DFT-r2SCAN gives the (011) surface of KU2P3O14 in Pbcn a surface energy of 0.7 J/m2. r2SCAN+rVV10 predicts that Al₂CS(110) in I4̄2d, no. 122 has a surface energy of 1.8 J/m2. DFT-r2SCAN predicts that ZrNi₄Zn(311) in F4̄3m, no. 216 (no spin) has a surface energy of 2.2 J/m2. DFT-r2SCAN gives Yb₂ZnSe₄(100) in Fd3̄m, no. 227 a surface energy of 0.5 J/m2. DFT-r2SCAN predicts that TaGeH(112̄0) in P6̄m2, no. 187 has a surface energy of 2.0 J/m2. DFT-r2SCAN gives Y₆CN₂(100) in C2/m, no. 12 a surface energy of 1.0 J/m2. DFT-r2SCAN predicts that ordered Hf₀.₅Zr₁.₅N(101̄2) in P3̄m1, no. 164 has a surface energy of 2.1 J/m2. DFT-r2SCAN predicts that the (11-23) surface of LiRuF6 in R-3 has a surface energy of 0.2 J/m2. r2SCAN+rVV10 predicts that ordered In₀.₅Ga₀.₅Bi(110) in I4̄2d, no. 122 has a surface energy of 0.5 J/m2. r2SCAN+rVV10 gives zinc orthosilicate phase II(110) a surface energy of 1.3 J/m2. DFT-r2SCAN gives Co₇Al₃(010) in C2/m, no. 12 a surface energy of 2.3 J/m2. DFT-r2SCAN gives TaMnCo₄(100) in F4̄3m, no. 216 a surface energy of 2.6 J/m2.